First-principles data

AgNi2IrO6 (space group R3), point defect Se_O (4-fold site), site fraction 1/24 by LDA (remark: doubtful: it includes the strain energy of another functional's geometry) → substitutional energy 2.92 eV
YNiIn2 (space group Cmcm), Co substituting for Ni, 1 in 8 by PBEsol → substitutional energy 0.59 eV
ReNbS4 (space group P-1), point defect Bi_Nb, site fraction 1/6 by rev-vdW-DF2 (remark: doubtful: it includes the strain energy of another functional's geometry) → substitutional energy 4.72 eV
CuSrAs (space group I41md), point defect Ag_Sr, site fraction 1/10 by SevenNet-0 (machine-learned potential) → substitutional energy 2.89 eV
GaZn2AgSe4 (space group Pm), point defect Ge_Ga, site fraction 1/4 by HSE06 (remark: doubtful: it includes the strain energy of another functional's geometry) → substitutional energy 1.78 eV
TiSi2 (space group P3212), point defect Cr_Si, site fraction 1/18 by r²SCAN → substitutional energy 2.17 eV
TaS2 (space group R-3m), point defect O_S (site 1 of 2), site fraction 1/16 by HSE06+D3(BJ) → substitutional energy -1.30 eV
AlCuIrNb (space group F-43m), point defect In_Al, site fraction 1/8 by HSE06 (remark: doubtful: it includes the strain energy of another functional's geometry) → substitutional energy 1.19 eV
ordered Cd0.2Hg0.8Te (space group Cm), point defect In_Hg (site 2 of 2), site fraction 1/12 by r²SCAN (remark: doubtful) → substitutional energy -0.12 eV
Mg5Ga2 (space group C2/c), Al substituting for Ga, 1 in 8 by SevenNet-l3i5 (machine-learned potential) → substitutional energy 0.53 eV
Ga5InN5Sb (space group P3m1), point defect P_N (site 3 of 5), site fraction 1/15 by LDA (remark: doubtful: it includes the strain energy of another functional's geometry) → substitutional energy 1.33 eV
HfTiCN (space group P4mm), point defect P_C (site 1 of 3), site fraction 1/12 by r²SCAN → substitutional energy 2.50 eV
In2Y6CO (space group Fm-3m), point defect B_O, site fraction 1/4 by LDA (remark: doubtful: it includes the strain energy of another functional's geometry) → substitutional energy 7.40 eV
GaNiZr4 (space group I422), point defect Mn_Ni, site fraction 1/4 by r²SCAN (remark: doubtful) → substitutional energy 0.70 eV
HgCd3S2Te2 (space group R3m), point defect I_Te (next to 1 Cd and 3 Hg), site fraction 1/8 by MACE-MPA-0 (machine-learned potential) → substitutional energy -0.22 eV
Se2S (space group P21), point defect As_Se (site 2 of 2), site fraction 1/24 by r²SCAN+rVV10 (remark: doubtful: it includes the strain energy of another functional's geometry) → substitutional energy 0.57 eV
RuCu3Al6 (space group P3m1), Fe substituting for Al (site 3 of 6), 1 in 24 by r²SCAN+rVV10 (remark: doubtful: it includes the strain energy of another functional's geometry) → substitutional energy 1.56 eV
CrWO4 (space group Cmmm), point defect Bi_W, site fraction 1/4 by HSE06 (remark: not the ground state; doubtful: the cells may be in different spin or electronic states, so their differences needn't come from the stated change) → substitutional energy 3.00 eV
Hf4NbC2N3 (space group Cm), Si substituting for C (site 1 of 2), 1 in 6 by r²SCAN+SOC (remark: doubtful: it includes the strain energy of another functional's geometry) → substitutional energy 4.25 eV
PbO2 (space group Pnnm), point defect F_O, site fraction 1/16 by SevenNet-0 (machine-learned potential) → substitutional energy -2.04 eV
full-Heusler GaMnCo2, point defect Si_Mn, site fraction 1/8 by MACE-MPA-0 (machine-learned potential) → substitutional energy -0.64 eV
CuAu6V (space group Pmmm), point defect Pt_Cu, site fraction 1/4 by PBEsol → substitutional energy 0.13 eV
PdScLa2O6 (space group C2/m), point defect N_O (4-fold site), site fraction 1/18 by r²SCAN → substitutional energy 3.83 eV
Ta3Al2C (space group P4132), Cd substituting for Al, 1 in 8 by MACE-MPA-0 (machine-learned potential) → substitutional energy 1.20 eV
Mg2Si (space group P-62m), point defect As_Si (site 2 of 2), site fraction 1/18 by LDA (remark: doubtful: it includes the strain energy of another functional's geometry) → substitutional energy -1.34 eV
delta-Ni2Al3, point defect Fe_Ni, site fraction 1/18 by HSE06 → substitutional energy 2.58 eV
MoTe2, point defect Nb_Mo in a sheet, site fraction 1/12 by PBEsol (remark: doubtful) → substitutional energy -0.40 eV
CuRh5Sc2B2 (space group P4/mbm), point defect Ni_Cu, site fraction 1/4 by MS1 (remark: doubtful: it includes the strain energy of another functional's geometry) → substitutional energy 0.26 eV
In7P2As2Sb3 (space group Cm), C substituting for As (site 2 of 2), 1 in 6 by MACE-MPA-0 (machine-learned potential) → substitutional energy 3.22 eV
Zn4PdPt3Ca2 (space group P-4m2), point defect Cd_Zn (site 2 of 3), site fraction 1/16 by r²SCAN+D3(BJ) → substitutional energy 0.50 eV
Zr3SiO8 (space group I-42m), point defect F_O (4-fold site), site fraction 1/32 by r²SCAN → substitutional energy 1.82 eV
SrPdP (space group I41md), O substituting for P, 1 in 10 by PBEsol → substitutional energy -0.09 eV